m-HfO₂, Y–Y complex (Y_Hf–Y_Hf) by PBE0 (remark: the host may rearrange around Y_Hf–Y_Hf(+1); the host may rearrange around Y_Hf(+1)) => association energy (Y_Hf[0] + Y_Hf[+1] ⇌ (Y_Hf–Y_Hf)[+1], energy released on pairing) 0.43 eV
α-Al₂O₃ (R3̄c, #167), Ca–Mg complex (Ca_Al–Mg_Al) by r2SCAN => association energy (Ca_Al[0] + Mg_Al[0] ⇌ (Ca_Al–Mg_Al)[0], energy released on pairing) 0.46 eV, association energy (Ca_Al[0] + Mg_Al[-1] ⇌ (Ca_Al–Mg_Al)[-1], energy released on pairing) 0.27 eV, association energy (Ca_Al[-1] + Mg_Al[-1] ⇌ (Ca_Al–Mg_Al)[-2], energy released on pairing) -0.47 eV
α-quartz SiO₂ (P3₂21, #154), C–N complex (C_O–N_O) by r2SCAN => association energy (C_O[+1] + N_O[0] ⇌ (C_O–N_O)[+1], energy released on pairing) 4.32 eV, association energy (C_O[0] + N_O[0] ⇌ (C_O–N_O)[0], energy released on pairing) 2.39 eV
m-ZrO₂, La–Ti complex (La_Zr–Ti_Zr) by HSE06 (remark: the host may rearrange around La_Zr–Ti_Zr(+2); the host may rearrange around La_Zr(+2); the host may rearrange around Ti_Zr(+2)) => association energy (Fermi level at the host's own trapped hole's level, energy released on pairing) 0.32 eV
wurtzite GaN (P6₃mc, #186), B–B complex (B_Ga–B_Ga) by r2SCAN => association energy (B_Ga[0] + B_Ga[+1] ⇌ (B_Ga–B_Ga)[+1], energy released on pairing) 0.57 eV, association energy (B_Ga[0] + B_Ga[0] ⇌ (B_Ga–B_Ga)[0], energy released on pairing) -0.24 eV
diamond cubic Si (Fd3̄m, #227), vacancy–Li complex (V_Si–Liᵢ) by HSE06 (remark: the atom fills the vacancy; the host may rearrange around v_Si(-2)) => association energy (V_Si[-2] + Liᵢ[+1] ⇌ (V_Si–Liᵢ)[-1], energy released on pairing) 1.33 eV, association energy (V_Si[-2] + Liᵢ[+1] + e⁻ ⇌ (V_Si–Liᵢ)[-2], energy released on pairing) 1.51 eV
hexagonal La₂O₃ (P3̄m1, #164), Sr–vacancy complex (Sr_La–V_O) by HSE06 => association energy (Sr_La[-1] + V_O[+2] ⇌ (Sr_La–V_O)[+1], energy released on pairing) 0.37 eV, association energy (Sr_La[-1] + V_O[+1] ⇌ (Sr_La–V_O)[0], energy released on pairing) 0.20 eV, association energy (Sr_La[-1] + V_O[0] ⇌ (Sr_La–V_O)[-1], energy released on pairing) 0.00 eV, association energy (Sr_La[-1] + V_O[-2] ⇌ (Sr_La–V_O)[-3], energy released on pairing) -0.22 eV
4H-SiC (P63mc), Cl on C's site next to Si on C's site by r2SCAN => association energy (Cl_C[+3] + Si_C[0] ⇌ (Cl_C–Si_C)[+3], energy released on pairing) 0.05 eV, association energy (Cl_C[+2] + Si_C[0] ⇌ (Cl_C–Si_C)[+2], energy released on pairing) 0.02 eV, association energy (Cl_C[+1] + Si_C[0] ⇌ (Cl_C–Si_C)[+1], energy released on pairing) -0.03 eV, association energy (Cl_C[0] + Si_C[0] ⇌ (Cl_C–Si_C)[0], energy released on pairing) -0.07 eV, association energy (Cl_C[-1] + Si_C[0] ⇌ (Cl_C–Si_C)[-1], energy released on pairing) -0.05 eV
β-Ga₂O₃, In–Ti complex (In_Ga–Ti_Ga) by r2SCAN => association energy (In_Ga[0] + Ti_Ga[+1] ⇌ (In_Ga–Ti_Ga)[+1], energy released on pairing) 0.03 eV, association energy (In_Ga[0] + Ti_Ga[0] ⇌ (In_Ga–Ti_Ga)[0], energy released on pairing) 0.02 eV
HfZrO4 (Pc), W on Hf's site next to a vacancy of Hf, an ordered alloy by PBE0 (remark: W_Hf–v_Hf(-4) may not be converged; W_Hf–v_Hf can rearrange into a lower defect; v_Hf can rearrange into a lower defect; a level of W_Hf–v_Hf may be missing) => association energy (W_Hf[0] + V_Hf[-4] ⇌ (W_Hf–V_Hf)[-4], energy released on pairing) 0.05 eV